DFT results

crystal	symmetry	system	functional	remark	formation energy [eV]
AgGa6Sn	P4/mmm, no. 123	neutral Ga vacancy defect (next to 2 Ag, 8 Ga and 2 Sn), 32-site supercell, all Δμ = 0 relative to the elemental phases	vdW-DF2	doubtful: it includes the strain energy of another functional's geometry	-0.76